Relaxed structures from a DFT study of interstitial Na at the perfect 60° dislocation in Si (Fd-3m)

They can include metastable forms and reference structures, such as a clean host or a free molecule. Learned potentials proposed many of the starting structures, and made any amorphous part.

The defect in the dipole's cell (NaSi576, charge +1), relaxed in r2SCAN:
577
Lattice="18.2425 -18.9558 -1.0481 21.6862 18.9558 0.6063 0 0 15.3992" pbc="T T T"
Si 23.824 -0.399 -0.184
Si 25.966 0.449 -0.188
Si 17.624 -2.762 -0.061
Si 19.821 -16.202 0.008
Si 22.106 -15.406 0.021
Si 22.254 -5.93 0.05
Si 15.475 -3.596 0.007
Si 22.089 -3.565 -0.031
Si 24.293 -2.739 -0.001
Si 15.486 -15.429 0.065
Si 15.637 -13.077 0.134
Si 22.269 -13.038 0.07
Si 24.543 -12.28 0.111
Si 17.843 -12.249 0.088
Si 17.888 -9.89 0.106
Si 24.585 -9.887 0.109
Si 20.098 -9.088 0.082
Si 13.498 -6.828 0.145
Si 20.043 -6.725 0.051
Si 26.823 -6.673 0.126
Si 15.64 -5.948 0.086
Si 11.298 -3.177 0.142
Si 13.541 -9.145 0.174
Si 26.841 -9.094 0.168
Si 29.084 -5.823 0.195
Si 29.033 -3.399 0.191
Si 11.341 -9.871 0.343
Si 10.892 -0.929 0.331
Si 31.585 -2.674 0.397
Si 32.23 -0.308 0.436
Si 9.127 -6.138 0.482
Si 38.797 -0.427 0.51
Si 34.512 0.402 0.511
Si 6.912 -6.777 0.604
Si 9.143 -3.854 0.587
Si 34.952 2.739 0.73
Si 4.99 -2.746 0.755
Si 30.787 3.872 0.92
Si 33.028 6.78 0.882
Si 5.434 -0.411 0.968
Si 7.709 0.309 1.038
Si 1.147 0.411 0.972
Si 30.809 6.155 1.008
Si 8.399 2.617 1.133
Si 28.595 9.874 1.142
Si 29.046 0.933 1.167
Si 28.633 3.182 1.346
Si 10.841 3.285 1.341
Si 10.84 5.737 1.296
Si 26.432 6.831 1.343
Si 13.088 9.05 1.315
Si 26.395 9.147 1.311
Si 24.301 13.069 1.348
Si 17.678 5.908 1.432
Si 24.295 5.939 1.396
Si 13.094 6.626 1.36
Si 19.888 6.706 1.431
Si 19.837 9.069 1.4
Si 15.344 9.852 1.373
Si 22.047 9.876 1.376
Si 15.395 12.246 1.371
Si 22.097 12.235 1.394
Si 17.668 13.014 1.411
Si 24.457 15.419 1.417
Si 15.623 2.722 1.495
Si 22.309 2.747 1.543
Si 17.831 3.543 1.515
Si 24.457 3.586 1.477
Si 17.839 15.382 1.462
Si 20.123 16.186 1.473
Si 13.975 -0.458 1.674
Si 20.54 -0.415 1.726
Si 16.114 0.386 1.663
Si 22.717 0.406 1.735
Si 27.187 -0.292 1.756
Si 18.758 -15.399 1.945
Si 18.75 -3.57 1.881
Si 14.375 -2.807 1.926
Si 20.932 -2.762 1.873
Si 16.522 -16.236 1.969
Si 18.928 -13.039 2.002
Si 21.166 -12.241 1.996
Si 21.215 -9.873 2.006
Si 16.795 -9.097 2.036
Si 23.453 -9.087 2.023
Si 16.735 -6.744 2.012
Si 23.412 -6.707 1.987
Si 18.919 -5.93 1.968
Si 25.646 -5.892 2.027
Si 12.362 -3.905 2.047
Si 25.525 -3.507 1.951
Si 27.761 -2.613 2.027
Si 14.578 -12.258 2.067
Si 14.611 -9.921 2.095
Si 27.971 -9.932 2.113
Si 30.231 -6.643 2.149
Si 12.434 -6.186 2.123
Si 32.521 -5.9 2.246
Si 10.236 -9.157 2.306
Si 32.672 -3.515 2.322
Si 31.175 0.723 2.266
Si 10.229 -6.857 2.367
Si 35.008 -2.762 2.351
Si 35.502 -0.428 2.436
Si 8.124 -2.949 2.546
Si 37.773 0.382 2.453
Si 5.863 -5.96 2.552
Si 5.938 -3.634 2.648
Si 33.96 3.622 2.671
Si 10.845 -0.897 2.775
Si 31.757 2.946 2.767
Si 34.058 5.952 2.776
Si 2.19 -0.399 2.897
Si 4.478 0.404 2.936
Si 8.567 -0.669 2.958
Si 4.952 2.741 2.994
Si 29.713 6.842 2.983
Si 29.696 9.143 3.04
Si 7.298 3.461 3.06
Si 7.417 5.851 3.093
Si 27.548 6.059 3.246
Si 9.707 6.59 3.198
Si 11.963 9.883 3.225
Si 25.306 9.941 3.229
Si 12.149 2.622 3.322
Si 14.287 5.871 3.306
Si 16.521 6.685 3.345
Si 23.189 6.727 3.32
Si 16.484 9.065 3.308
Si 23.136 9.082 3.295
Si 18.722 9.854 3.325
Si 18.776 12.222 3.334
Si 25.343 12.266 3.26
Si 21.015 13.026 3.33
Si 25.557 2.798 3.419
Si 14.396 3.489 3.384
Si 21.175 3.556 3.448
Si 27.64 3.734 3.379
Si 21.007 5.914 3.363
Si 21.193 15.386 3.388
Si 23.434 16.22 3.37
Si 12.69 0.304 3.502
Si 18.993 2.745 3.461
Si 17.222 -0.425 3.63
Si 19.386 0.399 3.623
Si 23.926 -0.392 3.683
Si 26.094 0.489 3.686
Si 22.101 -3.558 3.817
Si 17.631 -2.768 3.796
Si 24.313 -2.741 3.844
Si 19.821 -16.198 3.859
Si 15.467 -15.43 3.901
Si 22.103 -15.396 3.87
Si 22.27 -13.031 3.919
Si 17.84 -12.251 3.935
Si 20.099 -9.087 3.93
Si 20.046 -6.722 3.897
Si 15.639 -5.956 3.942
Si 22.258 -5.925 3.898
Si 15.485 -3.602 3.852
Si 11.22 -2.997 3.856
Si 15.63 -13.075 3.972
Si 24.543 -12.271 3.958
Si 17.887 -9.891 3.954
Si 24.589 -9.879 3.956
Si 26.845 -9.083 4.016
Si 13.511 -6.87 4.049
Si 26.835 -6.659 3.972
Si 29.085 -5.772 4.035
Si 29.078 -3.322 3.989
Si 13.543 -9.18 4.054
Si 11.337 -9.9 4.198
Si 31.501 -2.637 4.193
Si 32.062 -0.301 4.205
Si 9.135 -6.093 4.319
Si 34.405 0.412 4.324
Si 6.921 -6.75 4.446
Si 9.135 -3.795 4.411
Si 38.807 -0.432 4.364
Si 5.015 -2.746 4.621
Si 34.925 2.737 4.561
Si 33.015 6.747 4.738
Si 1.134 0.418 4.816
Si 30.8 3.79 4.774
Si 5.535 -0.422 4.858
Si 30.801 6.089 4.864
Si 7.879 0.288 4.976
Si 8.432 2.623 4.993
Si 28.597 9.898 4.987
Si 26.422 6.863 5.135
Si 26.392 9.174 5.129
Si 10.856 3.293 5.2
Si 10.847 5.742 5.151
Si 24.296 5.943 5.24
Si 13.098 6.626 5.212
Si 13.09 9.049 5.169
Si 15.345 9.849 5.226
Si 22.048 9.875 5.227
Si 15.397 12.241 5.226
Si 22.098 12.236 5.246
Si 24.307 13.066 5.21
Si 15.612 2.721 5.342
Si 28.717 2.986 5.326
Si 24.447 3.588 5.33
Si 17.675 5.903 5.284
Si 19.887 6.702 5.284
Si 19.837 9.067 5.251
Si 17.669 13.01 5.262
Si 17.845 15.375 5.316
Si 24.474 15.419 5.28
Si 20.124 16.183 5.323
Si 22.301 2.752 5.386
Si 17.827 3.536 5.365
Si 13.843 -0.504 5.497
Si 16.011 0.374 5.497
Si 20.551 -0.416 5.557
Si 22.714 0.409 5.55
Si 18.756 -3.574 5.734
Si 20.937 -2.763 5.72
Si 27.248 -0.321 5.68
Si 16.506 -16.232 5.81
Si 18.749 -15.402 5.793
Si 21.164 -12.243 5.847
Si 23.412 -6.71 5.836
Si 18.927 -5.931 5.818
Si 12.29 -3.737 5.809
Si 25.536 -3.513 5.797
Si 14.376 -2.811 5.763
Si 18.923 -13.042 5.851
Si 14.594 -12.273 5.922
Si 21.213 -9.875 5.856
Si 16.799 -9.095 5.887
Si 23.452 -9.089 5.873
Si 16.743 -6.741 5.862
Si 12.386 -6.061 5.938
Si 25.646 -5.896 5.876
Si 27.783 -2.642 5.862
Si 14.628 -9.948 5.955
Si 27.973 -9.923 5.96
Si 30.229 -6.622 5.984
Si 10.239 -9.141 6.145
Si 32.517 -5.876 6.087
Si 32.644 -3.483 6.117
Si 10.22 -6.839 6.206
Si 34.99 -2.756 6.186
Si 35.465 -0.419 6.244
Si 31.369 0.66 6.221
Si 37.752 0.386 6.283
Si 5.88 -5.954 6.407
Si 8.185 -2.949 6.42
Si 29.091 0.884 6.405
Si 5.981 -3.625 6.512
Si 34.001 3.627 6.533
Si 31.815 2.941 6.636
Si 34.073 5.953 6.63
Si 2.169 -0.394 6.727
Si 4.438 0.417 6.746
Si 4.951 2.747 6.835
Si 29.706 6.854 6.815
Si 8.769 -0.726 6.916
Si 7.298 3.477 6.9
Si 7.417 5.863 6.938
Si 29.7 9.154 6.877
Si 9.707 6.599 7.046
Si 27.572 3.896 7.134
Si 27.502 6.179 7.059
Si 23.142 9.083 7.145
Si 11.962 9.898 7.07
Si 25.323 9.915 7.086
Si 25.361 12.251 7.115
Si 12.152 2.59 7.18
Si 14.393 3.478 7.238
Si 14.284 5.862 7.158
Si 21.015 5.913 7.214
Si 16.518 6.679 7.195
Si 23.198 6.73 7.169
Si 16.483 9.057 7.157
Si 18.719 9.851 7.175
Si 18.774 12.218 7.184
Si 21.011 13.023 7.179
Si 21.189 15.383 7.235
Si 23.422 16.225 7.213
Si 18.996 2.745 7.312
Si 25.561 2.794 7.255
Si 21.179 3.553 7.3
Si 17.22 -0.421 7.446
Si 12.753 0.277 7.425
Si 23.821 -0.404 7.518
Si 19.397 0.398 7.453
Si 25.959 0.443 7.506
Si 17.622 -2.762 7.637
Si 19.822 -16.201 7.707
Si 22.107 -15.404 7.72
Si 20.044 -6.725 7.749
Si 22.255 -5.929 7.747
Si 15.474 -3.597 7.706
Si 22.099 -3.564 7.664
Si 24.306 -2.742 7.682
Si 15.483 -15.43 7.764
Si 15.636 -13.079 7.832
Si 22.272 -13.036 7.769
Si 24.546 -12.274 7.81
Si 17.842 -12.25 7.786
Si 17.888 -9.891 7.805
Si 24.591 -9.88 7.807
Si 20.099 -9.088 7.78
Si 13.498 -6.83 7.844
Si 26.839 -6.656 7.82
Si 15.639 -5.95 7.785
Si 29.093 -3.313 7.837
Si 11.297 -3.177 7.842
Si 13.539 -9.148 7.873
Si 26.848 -9.082 7.866
Si 29.093 -5.767 7.883
Si 11.34 -9.876 8.041
Si 31.535 -2.63 8.034
Si 10.892 -0.93 8.03
Si 32.233 -0.322 8.139
Si 9.127 -6.139 8.181
Si 38.798 -0.426 8.207
Si 34.507 0.401 8.21
Si 6.911 -6.778 8.302
Si 9.143 -3.854 8.286
Si 34.949 2.736 8.425
Si 4.99 -2.745 8.454
Si 30.793 3.849 8.593
Si 33.025 6.775 8.577
Si 5.434 -0.411 8.667
Si 7.709 0.309 8.737
Si 1.147 0.412 8.671
Si 30.809 6.135 8.699
Si 8.399 2.617 8.832
Si 28.594 9.874 8.838
Si 29.043 0.916 8.85
Si 28.64 3.166 9.035
Si 10.842 3.285 9.041
Si 10.84 5.738 8.995
Si 26.433 6.826 9.033
Si 13.088 9.051 9.012
Si 26.395 9.143 9.006
Si 24.301 13.069 9.048
Si 17.678 5.907 9.132
Si 24.295 5.937 9.095
Si 13.094 6.626 9.058
Si 19.889 6.705 9.131
Si 19.838 9.068 9.1
Si 15.345 9.85 9.07
Si 22.047 9.875 9.075
Si 15.396 12.244 9.062
Si 22.097 12.235 9.093
Si 17.668 13.014 9.109
Si 24.458 15.419 9.116
Si 15.623 2.721 9.195
Si 22.308 2.747 9.241
Si 17.831 3.542 9.215
Si 24.457 3.583 9.173
Si 17.844 15.383 9.151
Si 20.126 16.186 9.17
Si 13.975 -0.458 9.374
Si 20.538 -0.415 9.427
Si 16.114 0.386 9.362
Si 22.715 0.405 9.434
Si 27.183 -0.294 9.455
Si 18.759 -15.399 9.643
Si 18.748 -3.57 9.578
Si 25.53 -3.508 9.637
Si 14.374 -2.808 9.625
Si 20.93 -2.763 9.564
Si 16.523 -16.235 9.666
Si 18.928 -13.039 9.7
Si 21.167 -12.24 9.695
Si 21.216 -9.873 9.704
Si 16.794 -9.097 9.735
Si 23.454 -9.086 9.721
Si 16.735 -6.744 9.71
Si 23.413 -6.707 9.683
Si 18.918 -5.93 9.666
Si 25.647 -5.892 9.719
Si 12.362 -3.905 9.746
Si 27.769 -2.614 9.686
Si 14.577 -12.258 9.765
Si 14.61 -9.922 9.794
Si 27.972 -9.929 9.809
Si 30.23 -6.635 9.827
Si 12.434 -6.187 9.821
Si 32.523 -5.904 9.936
Si 32.682 -3.521 9.92
Si 10.236 -9.157 10.004
Si 35.013 -2.763 10.037
Si 31.171 0.721 9.957
Si 10.229 -6.858 10.066
Si 35.508 -0.428 10.128
Si 8.124 -2.95 10.246
Si 37.777 0.383 10.151
Si 5.863 -5.96 10.251
Si 5.938 -3.634 10.347
Si 33.958 3.622 10.367
Si 10.845 -0.897 10.475
Si 31.754 2.945 10.459
Si 34.057 5.952 10.473
Si 2.19 -0.399 10.596
Si 4.478 0.405 10.635
Si 8.567 -0.669 10.658
Si 4.952 2.741 10.693
Si 29.713 6.841 10.67
Si 29.695 9.143 10.734
Si 7.298 3.462 10.759
Si 7.418 5.852 10.792
Si 27.546 6.065 10.94
Si 9.707 6.592 10.896
Si 11.962 9.889 10.918
Si 25.306 9.939 10.925
Si 12.149 2.622 11.021
Si 14.287 5.871 11.005
Si 16.521 6.685 11.044
Si 23.19 6.727 11.018
Si 16.484 9.065 11.006
Si 23.136 9.082 10.994
Si 18.722 9.854 11.024
Si 18.776 12.222 11.032
Si 25.343 12.265 10.958
Si 21.015 13.026 11.029
Si 25.554 2.795 11.117
Si 14.396 3.489 11.084
Si 21.175 3.556 11.147
Si 27.631 3.741 11.053
Si 21.007 5.914 11.062
Si 21.193 15.386 11.086
Si 23.435 16.22 11.07
Si 12.69 0.304 11.202
Si 18.993 2.745 11.161
Si 17.221 -0.425 11.33
Si 19.384 0.399 11.323
Si 23.924 -0.389 11.384
Si 26.095 0.486 11.384
Si 22.09 -3.561 11.509
Si 17.632 -2.767 11.494
Si 24.299 -2.741 11.52
Si 19.821 -16.198 11.558
Si 15.474 -15.426 11.599
Si 22.104 -15.397 11.569
Si 22.269 -13.032 11.618
Si 17.842 -12.25 11.633
Si 20.099 -9.087 11.628
Si 20.044 -6.723 11.595
Si 15.64 -5.955 11.641
Si 22.256 -5.928 11.594
Si 15.486 -3.601 11.551
Si 11.22 -2.997 11.556
Si 15.632 -13.071 11.67
Si 24.543 -12.273 11.657
Si 17.887 -9.89 11.653
Si 24.587 -9.882 11.655
Si 26.843 -9.089 11.714
Si 13.511 -6.868 11.748
Si 26.827 -6.666 11.666
Si 29.084 -5.798 11.726
Si 29.048 -3.36 11.652
Si 13.545 -9.177 11.752
Si 31.58 -2.677 11.818
Si 11.338 -9.894 11.896
Si 32.091 -0.276 11.892
Si 9.136 -6.093 12.018
Si 34.43 0.42 12.024
Si 6.921 -6.751 12.145
Si 9.135 -3.795 12.11
Si 38.809 -0.432 12.063
Si 5.015 -2.747 12.32
Si 34.931 2.748 12.257
Si 33.019 6.754 12.435
Si 1.135 0.417 12.515
Si 30.801 3.815 12.459
Si 5.535 -0.423 12.557
Si 30.801 6.112 12.559
Si 7.879 0.288 12.675
Si 8.432 2.623 12.692
Si 28.598 9.897 12.684
Si 10.846 5.742 12.849
Si 26.421 6.866 12.832
Si 26.392 9.176 12.827
Si 10.856 3.293 12.899
Si 24.296 5.945 12.939
Si 13.098 6.628 12.91
Si 13.09 9.051 12.863
Si 15.345 9.85 12.923
Si 22.048 9.876 12.926
Si 15.397 12.242 12.92
Si 22.098 12.236 12.945
Si 24.307 13.065 12.909
Si 15.612 2.722 13.042
Si 28.703 3.057 13.018
Si 24.446 3.59 13.028
Si 17.674 5.904 12.983
Si 19.887 6.703 12.984
Si 19.837 9.068 12.951
Si 17.669 13.009 12.961
Si 17.843 15.374 13.009
Si 24.473 15.418 12.98
Si 20.123 16.183 13.021
Si 22.301 2.753 13.085
Si 17.827 3.537 13.065
Si 13.843 -0.503 13.197
Si 16.01 0.375 13.198
Si 20.549 -0.415 13.258
Si 22.712 0.41 13.25
Si 18.755 -3.573 13.433
Si 20.936 -2.762 13.418
Si 27.26 -0.312 13.386
Si 16.508 -16.231 13.51
Si 18.751 -15.403 13.493
Si 21.163 -12.246 13.547
Si 23.401 -6.719 13.535
Si 18.928 -5.93 13.517
Si 12.291 -3.736 13.509
Si 25.457 -3.54 13.49
Si 14.377 -2.811 13.463
Si 27.686 -2.708 13.549
Si 18.922 -13.043 13.551
Si 14.603 -12.263 13.622
Si 21.209 -9.878 13.555
Si 16.803 -9.091 13.586
Si 23.448 -9.097 13.572
Si 16.745 -6.739 13.562
Si 12.386 -6.06 13.638
Si 25.637 -5.916 13.573
Si 14.631 -9.94 13.654
Si 27.971 -9.926 13.66
Si 30.229 -6.632 13.682
Si 10.24 -9.138 13.845
Si 32.519 -5.888 13.787
Si 32.662 -3.499 13.818
Na 30.094 -1.518 13.754
Si 10.22 -6.836 13.905
Si 35.002 -2.757 13.887
Si 35.472 -0.419 13.947
Si 31.42 0.786 13.92
Si 37.758 0.386 13.984
Si 5.881 -5.955 14.107
Si 8.185 -2.949 14.119
Si 29.085 0.998 14.121
Si 5.982 -3.626 14.211
Si 34.03 3.651 14.234
Si 31.828 3.041 14.346
Si 34.083 5.974 14.331
Si 2.169 -0.395 14.427
Si 4.438 0.416 14.445
Si 4.95 2.746 14.535
Si 29.706 6.862 14.517
Si 8.769 -0.726 14.615
Si 7.298 3.476 14.599
Si 7.416 5.861 14.637
Si 29.7 9.161 14.577
Si 9.706 6.597 14.745
Si 27.561 3.92 14.848
Si 27.497 6.199 14.764
Si 23.142 9.084 14.845
Si 11.962 9.89 14.769
Si 25.324 9.915 14.787
Si 25.361 12.251 14.814
Si 12.152 2.59 14.88
Si 14.393 3.479 14.937
Si 14.283 5.864 14.857
Si 21.015 5.913 14.913
Si 16.517 6.681 14.895
Si 23.198 6.731 14.869
Si 16.481 9.06 14.858
Si 18.719 9.851 14.875
Si 18.773 12.219 14.884
Si 21.01 13.023 14.879
Si 21.185 15.383 14.936
Si 23.42 16.224 14.912
Si 18.996 2.745 15.011
Si 25.559 2.801 14.955
Si 21.18 3.553 15.001
Si 17.22 -0.42 15.145
Si 12.753 0.277 15.125
Si 19.396 0.398 15.154
